First-principles data

crystal, theory, result
Ir in place of one Pd atom in the top plane of the Pd(111) surface, rev-vdW-DF2, Ir z-coordinate relative to the top atoms of the clean slab (positive towards vacuum) -0.17 Å; off-site relaxation distance of iridium 0.17 Å; closest iridium–palladium contact distance 2.65 Å; Ir Bader charge -0.03 e; maximum displacement of the host atoms 0.04 Å
Ir in place of one Al atom in the top plane of the Al-terminated NiAl(100) surface, rev-vdW-DF2, Ir z-coordinate relative to the top atoms of the clean slab (positive towards vacuum) -0.01 Å; off-site relaxation distance of iridium 0.01 Å; closest iridium–aluminum contact distance 2.59 Å; closest iridium–nickel contact distance 2.64 Å; Ir Bader charge -1.90 e; maximum displacement of the host atoms 0.29 Å